DFT results

Dy3NiGaSe7 [P63] by r2SCAN meta-GGA -> formation energy -1.56 eV per atom
NaPu(SO4)2 [I-4] by r2SCAN meta-GGA -> formation energy -2.11 eV per atom